DFT results

At the hybrid DFT (HSE06) level, a Mn-for-Ga substitution in gallium mononitride (charge -1, spin 5/2, about C3v symmetry, nucleus: Ga with 4 N at 1.91 to 1.97 Å, 3.18 Å from the atom with the most spin, mean of 3 alike) (remark: the isotropic part lacks core polarization) shows a Fermi contact term for ⁶⁹Ga of 7.51 MHz and a dipolar hyperfine coupling T(⁶⁹Ga) (A∥ = A_iso + 2T) of 0.59 MHz. At the hybrid DFT (HSE06) level, W on Ga's site in beta-Ga2O3 (C2/m) (charge +2, spin 1/2, on the Ga site with 6 O at a mean 2.00 Å, about Cs symmetry, nucleus: Ga with 4 O at 1.82 to 1.89 Å, 3.38 Å from the atom with the most spin, mean of 2 alike) (remark: the isotropic part lacks core polarization) shows a Fermi contact term for ⁶⁹Ga of 77.4 MHz and a dipolar hyperfine coupling T(⁶⁹Ga) (A∥ = A_iso + 2T) of 3.52 MHz. According to r2SCAN on HSE06 geometries, Ga on Zn's site next to interstitial O in InGaZnO4 (P2/m) (Ga and Zn ordered in rows, charge 0, spin 1/2, about C1 symmetry, nucleus: Ga with 5 O at 1.88 to 1.92 Å, part of the defect, 1.88 Å from the atom with the most spin) (remark: this charge is never the stable one; the isotropic part lacks core polarization; in a test radical the isotropic part was over 25% off the all-electron value) has a Fermi contact term for ⁶⁹Ga of -94.5 MHz and a dipolar hyperfine coupling T(⁶⁹Ga) (A∥ = A_iso + 2T) of 2.06 MHz.